{"compound": "alpha-Al2O3", "space_group": "R-3c", "system": "C on Al's site, charge 0, C3 symmetry", "method": "PBEsol at r2SCAN's lattice", "average distance between the defect C atom and 3 neighboring O atoms [Å]": 1.402}
{"compound": "alpha-quartz SiO₂", "space_group": "P3₂21, No. 154", "system": "C_{Si} defect, charge state +1, C1 symmetry", "method": "RPBE at r2SCAN's lattice", "average distance between the defect C atom and 3 neighboring O atoms [Å]": 1.294}